Computed values

* NbBiCa2O6 (Amm2): DFT (r2SCAN) cell length a 7.421 Å, cell length b 5.958 Å, c-axis lattice parameter 9.503 Å
* V2MgO6 (C2/m): DFT (r2SCAN) computed Eg^dir 3.055 eV
* ordered NbAs0.5P0.5 (Imm2), (010) slab, d_slab = 5.1 Å: DFT-PBEsol WF 4.47 eV
* YOI (P4/nmm): DFT-PBEsol (remark: doubtful: it includes the strain energy of another functional's geometry) E_form -2.92 eV atom⁻¹
* NbAs2 (C2/m), (100) slab, d_slab = 12.3 Å: DFT-PBE average nearest-neighbor distance ⟨dNN⟩ 2.639 Å, separation of the film's two opposite outermost atomic planes 10.68 Å, minimum interatomic distance 2.573 Å
* TiMoTe4 (P-6m2): optB86b-vdW density of states N(E) averaged over approximately EF ± 0.4 eV 0.433 states/eV per atom
* PtInGa (F-43m), Ni substituting for Pt, 1 in 8: DFT-PBEsol density of states N(E) averaged over approximately EF ± 0.4 eV 0.424 states/eV per atom
* ordered Ga0.2Al0.8P0.8As0.2 (R3m), (11-20) slab, d_slab = 5.8 Å: SCAN electron affinity χ 5.06 eV
* W3MoS8 (P-6m2), neutral S vacancy (site 2 of 4), 48-atom cell, from the pure elements: rev-vdW-DF2 (remark: doubtful: it includes the strain energy of another functional's geometry) formation enthalpy 3.41 eV
* layered CoLiO2 (R-3m), neutral point defect Vac_Li, 28-atom host supercell: DFT-PBE mean outward relaxation of the nearest neighbours around the defect 0.051 Å, maximum host-atom displacement 0.089 Å
* ordered PbSe0.25S0.25Te0.5 (P4/mmm): DFT (LDA) (remark: doubtful: it includes the strain energy of another functional's geometry) energy relative to the composition-weighted average of Pb2SeTe and Pb2STe in their P4/mmm forms 2.209 meV per atom
* AuNiMn2Sb2 (R3m), (11-20) slab, d_slab = 6.4 Å: DFT-PBEsol magnetic moment 1.39 Bohr magnetons per atom